Computed values

[PBE0-D3(BJ) on r2SCAN+rVV10 geometries] densified amorphous SiO2, one HF molecule, at one cell's bottleneck, in a ring of 6 Si and 6 O atoms, centred 1.8 Å from the nearest atom of the undisturbed glass, closest contact H to O 1.38 Å (remark: not checked against measurements; the glass is a bond-switching model): barrier to permeation (highest point of the easiest path through the glass, relative to the free gas) = 1.16 eV, barrier to diffusion (highest point of the easiest path through the glass, relative to the lowest site) = 1.45 eV